NiSiTi (space group #12) | DFT-PBEsol | DOS within ~0.2 eV of E_F: 0.738 states/eV per atom | Hill shear modulus: 73.92 GPa | Hill-averaged Young's modulus: 195.2 GPa | isotropically averaged Drude plasma energy: 3.287 eV | (ρλ)_avg over directions: 12.62 10⁻¹⁶ Ω m² | ν_H: 0.320